Calculations on K2CdSiTe4 (C2) with r2SCAN+rVV10 yield a net magnetic moment of 0.00 μB per atom. Calculations on CaPd<sub>2</sub>Al<sub>3</sub> (P6/mmm, no. 191) with DFT (PBE) yield a net magnetic moment of 0.00 μB per atom. With r2SCAN meta-GGA, we obtain for PaO<sub>2</sub>(IO<sub>3</sub>) (Pna2<sub>1</sub>, no. 33) a net magnetic moment of 0.00 μB per atom. Calculations on Ra2AcTaO6 (R3) with HSE06 hybrid DFT yield a net magnetic moment of 0.00 μB per atom. Calculations on Mo4S8I (P2/m) with r2SCAN+rVV10 yield a net magnetic moment of 0.00 μB per atom. With r2SCAN meta-GGA, we obtain for Ca<sub>8</sub>Si<sub>19</sub>O<sub>40</sub>F<sub>12</sub> (P1, no. 1) a net magnetic moment of 0.00 μB per atom. Calculations on CaAlSnH (P3m1, no. 156) with r2SCAN+rVV10 yield a net magnetic moment of 0.00 μB per atom. With r2SCAN meta-GGA, we obtain for YbRh<sub>2</sub> (Fd-3m, no. 227) a net magnetic moment of 0.00 μB per atom. With r2SCAN meta-GGA, we obtain for LiSnN (P6<sub>3</sub>mc, no. 186) a net magnetic moment of 0.00 μB per atom. With r2SCAN meta-GGA, we obtain for SrGa<sub>2</sub>AsH<sub>2</sub> (Cm, no. 8) a net magnetic moment of 0.00 μB per atom. With r2SCAN meta-GGA, we obtain for ThPd5 (P-62m) a net magnetic moment of 0.00 μB per atom. Calculations on BaTiN2 (P4/nmm, #129) with r2SCAN+rVV10 yield a net magnetic moment of 0.00 μB per atom. Calculations on Y<sub>2</sub>Zn<sub>3</sub>Si (P6/mmm, no. 191) with r2SCAN+rVV10 yield a net magnetic moment of 0.00 μB per atom. Calculations on HgPb<sub>5</sub>Bi<sub>2</sub> (Pmm2, no. 25) with r2SCAN+rVV10 yield a net magnetic moment of 0.00 μB per atom. With DFT (PBEsol), we obtain for InSn<sub>4</sub> (Cmmm, no. 65) a net magnetic moment of 0.00 μB per atom. With DFT (PBE), we obtain for ThIrAs (P6<sub>3</sub>/mmc, no. 194) a net magnetic moment of 0.00 μB per atom. With r2SCAN meta-GGA, we obtain for CeThC<sub>2</sub> (R-3m, no. 166) a net magnetic moment of 0.00 μB per atom. Calculations on K<sub>2</sub>Sn<sub>2</sub>Si<sub>2</sub>O<sub>7</sub> (P-3m1, no. 164) with r2SCAN+rVV10 yield a net magnetic moment of 0.00 μB per atom. With r2SCAN meta-GGA, we obtain for Ag<sub>3</sub>O (R-3, no. 148) a net magnetic moment of 0.00 μB per atom. Calculations on KTl<sub>2</sub>F<sub>3</sub> (I4/mmm, no. 139) with r2SCAN+rVV10 yield a net magnetic moment of 0.00 μB per atom. With r2SCAN meta-GGA, we obtain for CdTiO<sub>3</sub> (Pnma, no. 62) a net magnetic moment of 0.00 μB per atom. Calculations on NaVWO<sub>6</sub> (P1, no. 1) with r2SCAN meta-GGA yield a net magnetic moment of 0.00 μB per atom. With r2SCAN+rVV10, we obtain for Na<sub>2</sub>(OH)Br (P2<sub>1</sub>/m, no. 11) a net magnetic moment of 0.00 μB per atom. With r2SCAN+rVV10, we obtain for Hg<sub>2</sub>P<sub>2</sub>Se<sub>6</sub> (P-1, no. 2) a net magnetic moment of 0.00 μB per atom. With r2SCAN meta-GGA, we obtain for NbOBrCl (C2/c, no. 15) a net magnetic moment of 0.00 μB per atom. Calculations on Li<sub>4</sub>BaCd (Cmcm, no. 63) with r2SCAN meta-GGA yield a net magnetic moment of 0.00 μB per atom. With r2SCAN meta-GGA, we obtain for TiNbRe<sub>2</sub> (Fm-3m, no. 225) a net magnetic moment of 0.00 μB per atom. With DFT (PBE), we obtain for ZrAsS (P4/nmm, no. 129) a net magnetic moment of 0.00 μB per atom. Calculations on Ba<sub>2</sub>Rh<sub>2</sub>I (P6<sub>3</sub>/mmc, no. 194) with r2SCAN meta-GGA (remark: the magnetic order is undecided) yield a net magnetic moment of 0.22 μB per atom. Calculations on K<sub>3</sub>OBr (Pm-3m, no. 221) with vdW-DF-cx yield a net magnetic moment of 0.00 μB per atom. Calculations on lithium zinc vanadate (R3) with r2SCAN meta-GGA yield a net magnetic moment of 0.00 μB per atom. With DFT (PBE), we obtain for CsKP<sub>3</sub> (Fmmm, no. 69) a net magnetic moment of 0.00 μB per atom.